Simulation summary

formula & system & functional & remark & E(0/-1) − EV in terms of the 4H-SiC valence band edge [eV] & E(-1/-2) − EV in terms of the 4H-SiC valence band edge [eV] \\
\hline
Sn substituting for Si close to the interface of SiO2 with the polar 4H-SiC surfaces & 1.2 Å into the amorphous SiO2 from interface 2, the C face, (000-1), of 4H-SiC against SiO2, at a site bonded to 1 C + 3 O & HISS & one site in one model; includes a wider rearrangement of the stack; its depth differs with its charge; the same calculation in HSE06 missed its lab check & 2.80 & 3.28 \\